crystal; space group; system; theory; remark; highest phonon wavenumber at q = 0 (without LO–TO splitting) [cm-1]
Al2NP; P3m1; -; PBEsol; without LO-TO splitting; 643
ordered Hf0.5Zr0.5N; P-6m2, No. 187; -3.6% biaxial strain parallel to (0001); PBE; without LO-TO splitting; 634
omega-phase Zr; -; -; r2SCAN; without LO-TO splitting; 157
InGa2Sb3; I-4m2; -; PBEsol; without LO-TO splitting; 208
NaYF4; R-3m; +0.5% uniaxial strain along [0001]; PET-MAD-S 1.6 (machine-learned potential); without LO-TO splitting; 454
HfGeO4; P-421m, No. 113; -; PBEsol; without LO-TO splitting; 812
marcasite-type RuAs2; Pnnm; -; r2SCAN; without LO-TO splitting; 303
Co2OTe; P3m1, No. 156; -; PET-OMat-S (machine-learned potential); "doubtful: it relaxed to a cell whose proportions differ from the given one's by over 8%; without LO-TO splitting"; 465